K<sub>3</sub>TlU<sub>2</sub>Se<sub>6</sub> (space group C2/m) was studied in r2SCAN+rVV10, where its E above hull equals 27 meV atom⁻¹, its E<sub>coh</sub> per atom equals 4.22 eV/atom, its mass density equals 5.72 g/cm³ and its formation energy with SOC equals -1.427 eV/atom. Sr2MnTeO6 (space group P21/c) was studied in r2SCAN+U, where its average volume per atom equals 13.0 Å^3/atom. Y<sub>4</sub>Ga<sub>2</sub>Ge<sub>5</sub> (space group P2/m) was studied in r2SCAN meta-GGA, where its hyperbolic window width equals 0.00 eV and its average interband contribution to Im(ε) in the 800–2500 nm range equals 26. LaCrIrO6 (space group P-31c) was studied in r2SCAN+U, where its average net Bader charge per La atom equals 2.30 e, its average net Bader charge per Cr atom equals 1.95 e, its average net Bader charge per Ir atom equals 2.21 e and its average net Bader charge per O atom equals -1.08 e. Within r2SCAN meta-GGA, La2Co7 (space group R-3m) is found to have a distance between nearest cobalt atoms of 2.34 Å and a closest La–Co contact distance of 2.98 Å. Within r2SCAN meta-GGA, LaMnAlGe<sub>2</sub> (space group I-4m2) is found to have a bulk modulus of 78 GPa. Experimentally, InF3 (R-3c) has a refractive index of 1.449 (at 589 nm, in the basal plane) and a refractive index of 1.43 (at 589 nm, along c). Within r2SCAN shifted to the HSE06 gap, indium fluoride (space group R-3c) is found to have a refractive index at 589 nm (E ⊥ c) of 1.47 and a c-axis refractive index at 589 nm of 1.48. Within r2SCAN meta-GGA, LaRhSi (space group P4/nmm) is found to have a ρλ along the worst axis of 138 ×10⁻¹⁶ Ω m². Within r2SCAN meta-GGA, RuPt<sub>2</sub> (space group I4/mmm) is found to have an average net Bader charge per Ru atom of 0.42 e and an average net Bader charge per Pt atom of -0.21 e. Within r2SCAN meta-GGA, fcc Fe (space group Fm-3m) is found to have a formation energy from the elements of 0.10 eV/atom. C<sub>14</sub>H<sub>11</sub>N<sub>5</sub> (space group P-1) was studied in r2SCAN+rVV10, where its closest C–H contact distance equals 1.08 Å, its closest C–N contact distance equals 1.16 Å and its distance between nearest carbon atoms equals 1.39 Å. Within r2SCAN meta-GGA, BaMgRh (space group P4/nmm) is found to have a Mg quadrupolar coupling magnitude of 0.291 MHz, a position of the highest-frequency peak in the magnesium NQR spectrum of 0.087 MHz, an electric field gradient V<sub>zz</sub> at Rh of -3.06 ×10²¹ V/m² and a rhodium electric field gradient (EFG) asymmetry parameter of 0.00. Pb2ScInS5 (space group Cmc21) was studied in r2SCAN meta-GGA, where its average net Bader charge per Pb atom equals 1.12 e, its average net Bader charge per Sc atom equals 1.88 e, its average net Bader charge per In atom equals 1.31 e and its average net Bader charge per S atom equals -1.09 e. Within r2SCAN meta-GGA, CaAlSi (space group I41md) is found to have a R at λ = 450 nm of 40 %, a R at λ = 550 nm of 39 %, a R at λ = 633 nm of 43 % and a R at λ = 650 nm of 43 %. La2Rh2Ga (space group Cmce) was studied in r2SCAN meta-GGA, where its gallium 4s occupation number per atom equals 1.2, its centre of gravity of the occupied Ga 4s states with respect to the Fermi energy equals -7.00 eV, its gallium 4p occupation number per atom equals 2.1 and its centre of gravity of the occupied Ga 4p states with respect to the Fermi energy equals -2.55 eV. C7H4O2ClF (space group P-1) was studied in r2SCAN+rVV10, where its single-crystal elastic constant C44 equals 15.4 GPa, its single-crystal elastic constant C55 equals 6.8 GPa, its single-crystal elastic constant C66 equals 5.3 GPa, its single-crystal elastic constant C14 equals -0.5 GPa, its single-crystal elastic constant C15 equals 0.2 GPa and its single-crystal elastic constant C16 equals -0.9 GPa.